Lu7Pd6 (space group Pmmm) by a learned potential, harmonic, on a structure that the potential relaxed and DFT didn't → frequency of the softest zone-centre optic mode with a machine-learning interatomic potential (negative when imaginary) -17 cm^-1, ω_max(Γ) (MLIP, no LO-TO splitting) 142 cm^-1, minimum phonon frequency over cell-doubling q-points with a machine-learned interatomic potential (negative values denote imaginary frequencies) -17 cm^-1, most negative phonon frequency (MLIP, 0 if no imaginary modes) -17 cm^-1, maximum phonon frequency (machine-learning potential) 143 cm^-1